DFT results

## ZnHf in P4/mmm, on the lattice of TiZn
HSE06 results
calculated band gap: 0.00 eV

## ordered MgS0.6Se0.4 in Cm, -2.4% biaxial strain in the (001) plane
r²SCAN results
volume: 23.6 Å³ per atom